[r²SCAN with HSE06's shift] a-As29Te44Se27 (at.%) (remark: a learned potential made the glass; this method failed a lab check: Tauc gap, between like materials): calculated optical band gap (Tauc) = 0.943 eV
[r²SCAN with HSE06's shift] amorphous Ge27Sb22Se42Te9 (remark: a learned potential made the glass; this method failed a lab check: Tauc gap, between like materials): calculated optical band gap (Tauc) = 0.755 eV
[r²SCAN with HSE06's shift] a-HfO2–TiO2 (91 mol% HfO2, 9 mol% TiO2) (remark: a learned potential made the glass): calculated optical band gap (Tauc) = 4.53 eV, index of refraction at 633 nm = 2.093
[r²SCAN with HSE06's shift] a-HfO2–TiO2 (82 mol% HfO2, 18 mol% TiO2) (remark: a learned potential made the glass): calculated optical band gap (Tauc) = 4.53 eV, index of refraction at 633 nm = 2.139